DFT results

Compound & Space group & System & Theory & Remark & Result & experimental value \\
\hline
MgCd4S5 & I-4m2 & - & WC & - & volume 25 Å³/atom & - \\
LaBiAl2O6 & Imm2 & - & LDA & - & formation energy -3.0 eV/atom & - \\
Ga2SnGeSe2 & Cm & - & optB86b-vdW & doubtful: it includes the strain energy of another functional's geometry & energy of mixing from GaGeSe and GaSnSe in the R-3m structure 0.691 meV/atom & - \\
TlHfS2Cl & P2_1/m & +3% uniaxial strain parallel to [010] & PBEsol & without LO-TO splitting & highest zone-center phonon frequency 323 cm-1 & - \\
Pb4Cd2S3Se3 & C2/m & +1.5% uniaxial strain parallel to [010] & PBEsol & - & lowest optical phonon at the zone centre (negative if imaginary) -30.73 cm⁻¹ & - \\
Al2BP3 & I-4m2 & - & LAK & - & volume 18 Å³/atom & - \\
W4Nb3Mo & Cm & - & PBEsol & - & volume 16 Å³/atom & - \\
K2NaOBr & P4/mmm & - & MACE-MPA-0 (machine-learned potential) & without LO-TO splitting & highest zone-center phonon frequency 387 cm-1 & - \\
In2GaTe2Se & P-3m1 & - & PBEsol & - & bulk modulus 54 GPa & - \\
RbLiTeF6 & P312 & - & HISS & doubtful & hole mass (harmonic mean over directions) 6.795 m_e & - \\
Ir3Zn & I4/mmm & - & HSE06 & - & formation energy -0.1 eV/atom & - \\
BaSr2S3 & Immm & - & HSE06 & doubtful & mean electron effective mass 0.42 m_e & - \\
WVN2 & P-6 & - & HSE06 & - & calculated band gap 0.0 eV & - \\
TiAl2 & P6/mmm & - & r²SCAN & - & density 3.545 g/cm³; mean distance to the nearest neighbour 2.642 Å; lattice constant a 4.350 Å; lattice constant c 2.910 Å; mean distance from the Ti site to its 14 nearest neighbours 2.904 Å & TiAl2 (I41/amd): density = 3.512 g/cm³ (X-ray density) \\
2H-VS2 & P63/mmc & - & r2SCAN+D3(BJ)+SOC & - & net magnetic moment 0.3 μB/atom & - \\
NaAcPb2Se4 & I4/mmm & - & SevenNet-l3i5 (machine-learned potential) & - & formation energy -1.2 eV/atom & - \\
KLaSn2O6 & C2/m & - & MACE-MPA-0 (machine-learned potential) & - & lowest optical phonon at the zone centre (negative if imaginary) -48.34 cm⁻¹ & - \\
KSi & P3m1 & - & PET-MAD-S 1.6 (machine-learned potential) & doubtful: it includes the strain energy of another functional's geometry & formation energy 0.0 eV/atom & - \\
AlSe & C2/m & - & HSE06+D3(BJ) & doubtful: it includes the strain energy of another functional's geometry & formation energy -0.7 eV/atom & - \\
SrNi2B2N & I4/mmm & - & HSE06 & - & volume 11 Å³/atom & - \\
InGa2B2Bi5 & R3m & at the lattice parameters of InGa2B2Sb5 & WC & - & calculated band gap 0.0 eV & - \\
C15 TaV2 & - & -1.6% (111) biaxial strain & HISS & - & density of states within about 0.2 eV of the Fermi level 0.943 states/eV per atom; energy relative to the unstrained cell 2.742 meV/atom; mean in-plane stress, positive in tension -3.059 GPa & - \\
AlPS3Se & P1 & under biaxial strain of +1.6% in the (001) plane, other dimensions fixed & r²SCAN & - & mean distance to the nearest neighbour 2.123 Å; shortest distance from Al to its first shell of neighbours 2.282 Å; longest distance from Al to its first shell of neighbours 2.405 Å & - \\
WVN & P2/m & - & HSE06 & - & density of states within about 0.2 eV of the Fermi level 0.325 states/eV per atom & - \\
Ga2Al2N3Sb & Cm & - & BLYP & doubtful: it includes the strain energy of another functional's geometry & formation energy -0.3 eV/atom & - \\
La2AgZn3 & Cm & - & r²SCAN & - & phonon-limited resistivity at 300 K 95 μΩ cm & - \\
TiRhZn & P4mm & - & AM05 & doubtful: it includes the strain energy of another functional's geometry & formation energy -0.5 eV/atom & - \\
LaAgO & P4/nmm & - & PBEsol & - & formation energy -2.0 eV/atom & - \\
Cs2KInI4 & P2/m & - & r2SCAN+rVV10 & - & mean electron effective mass 0.54 m_e & - \\
LiCu2BiS4 & I-42m & under biaxial strain of +1.5% in the (001) plane, other dimensions fixed & r²SCAN & without LO-TO splitting & highest zone-center phonon frequency 369 cm-1 & - \\
Sc2AlN3 & C2/m & - & PBEsol & - & shear modulus (Hill average) 163.3 GPa; Young's modulus (Hill average) 392.5 GPa; Poisson's ratio (Hill average) 0.201; longitudinal speed of sound in a polycrystal 10.10 km/s; transverse speed of sound in a polycrystal 6.176 km/s & - \\
Ru3Ge2 & P-3m1 & - & PBEsol & - & resistivity times mean free path, ρλ (along c) 7.245 10⁻¹⁶ Ω m² & - \\